Computed values

According to r2SCAN+rVV10, the reaction O-H* + SiMe2Cl2 → O-SiMe2Cl* + HCl (first ligand exchange) on low-cristobalite SiO2(101) carrying 4.9 single (Q³) SiOH groups per 100 Å² (1.63 nm² supercell) has a vacuum-aligned highest occupied eigenvalue of the initial slab of -8.31 eV, an E_LUMO of the slab vs. vacuum (before the step) of -1.60 eV and a transition-state shift in the cell's outward dipole with respect to the surface before the reaction step of 0.18 e Å.